DFT results

Compound, Space group, Functional, Result, observed
MgMn₄Sc₃Ti₄O₁₆, P2/m, r²SCAN, theoretical density 4.25 g/cm3; E_coh per atom 6.25 eV/atom; Fermi-level density of states 0.135 per eV per atom, -
CsHf₃B₉, P-3m1, r²SCAN, theoretical density 5.46 g/cm3; energy above the convex hull of competing phases 199 meV/atom; E_coh per atom 6.35 eV/atom; Fermi-level density of states 0.25 per eV per atom, -
Cd₄ZnS₅, R3m, r²SCAN, theoretical density 4.64 g/cm3; energy above the convex hull of competing phases 24 meV/atom; E_coh per atom 2.86 eV/atom, -
Cu₃Ta₄O₁₂, Im-3, r²SCAN, theoretical density 8.51 g/cm3; energy above the convex hull of competing phases 24 meV/atom; E_coh per atom 6.50 eV/atom; Fermi-level density of states 0.39 per eV per atom, -
Y₃Bi₅O₁₂, I-43m, r²SCAN, theoretical density 7.53 g/cm3; energy above the convex hull of competing phases -26 meV/atom; E_coh per atom 5.17 eV/atom, -
Ba₃PO₂N₂H, P2₁/c, r²SCAN, theoretical density 5.38 g/cm3; energy above the convex hull of competing phases -34 meV/atom; E_coh per atom 4.84 eV/atom, -
Ni₃Ir₁₃, Amm2, r²SCAN, theoretical density 20.27 g/cm3; energy above the convex hull of competing phases 80 meV/atom; E_coh per atom 6.59 eV/atom; Fermi-level density of states 1.09 per eV per atom, -
MoGa2, Fddd, PBE0, theoretical density 8.64 g/cm3; energy above the convex hull of competing phases 117 meV/atom, -
Fe₆SnGe, P-6m2, r²SCAN, theoretical density 8.25 g/cm3; energy above the convex hull of competing phases 96 meV/atom; E_coh per atom 4.34 eV/atom; Fermi-level density of states 0.54 per eV per atom, -
Co₆GeSi, I4₁/amd, r²SCAN, theoretical density 8.58 g/cm3; energy above the convex hull of competing phases 18 meV/atom; E_coh per atom 4.74 eV/atom; Fermi-level density of states 0.60 per eV per atom, -
AlW₂O₆, P-1, r²SCAN, theoretical density 8.76 g/cm3; energy above the convex hull of competing phases 48 meV/atom; E_coh per atom 6.52 eV/atom; Fermi-level density of states 0.20 per eV per atom, -
CrB-type LaGa, -, r²SCAN, theoretical density 6.18 g/cm3; energy above the convex hull of competing phases -14 meV/atom; E_coh per atom 4.08 eV/atom; Fermi-level density of states 0.65 per eV per atom, -
YO, Fm-3m, r²SCAN, theoretical density 6.32 g/cm3; E_coh per atom 6.47 eV/atom; Fermi-level density of states 0.391 per eV per atom, -
Gd2YO3ClF2, P4/nmm, r2SCAN+rVV10, theoretical density 6.56 g/cm3; energy above the convex hull of competing phases 13 meV/atom; E_coh per atom 6.68 eV/atom, -
Lu₈YAl₇O₂₄, P-1, PBE0, theoretical density 8.21 g/cm3; energy above the convex hull of competing phases 75 meV/atom, -
guanajuatite (Bi₂Se₃), -, r2SCAN+rVV10, theoretical density 7.20 g/cm3; energy above the convex hull of competing phases 83 meV/atom; E_coh per atom 3.00 eV/atom, "Bi2Se3 (R-3m): cohesive energy = 2.62 eV per atom (heats of formation); Bi2Se3 (hexagonal, R-3m): density = 7.5 g/cm³ (298 K)"